Computed values

When NaCrP2O7 (P21/c, no. 14) is calculated with r2SCAN+U, the pressure coefficient of the band gap dE_g/dP is 36.1 meV/GPa, the computed volume deformation potential of the band gap aV is -3.10 eV, the computed dE_g^dir/d ln V is -3.22 eV, the d ln M/d ln V is 0.06 and the bulk modulus of elasticity is 85.9 GPa.